DFT-r2SCAN predicts that an H atom (neighbours Zn at 1.83 Å (which has 5 O), Ga at 2.04 Å (4 O); nearest O at 2.30 and 2.33 Å) with the most spin in its sphere at interstitial H (charge 0; as H on metal; nearest metals Zn at 1.8 Å, Ga at 2.0 Å, Zn at 2.7 Å, In at 3.1 Å and Ga at 3.1 Å) in a-InGaZnO$_{4}$ obtained at a quenching rate of 270 K ps⁻¹ (remark: a learned potential made the glass; the structure isn't a minimum in HSE06; this form is never the stable one in HSE06) has an A$_{iso}$(¹H) of 996 MHz, a principal hyperfine parameter A$_{ii}$ of ¹H (smallest in magnitude) of 990 MHz, a middle eigenvalue of the ¹H hyperfine matrix (ordered by magnitude) of 996 MHz and a largest-magnitude principal value of the ¹H hyperfine tensor of 1001 MHz.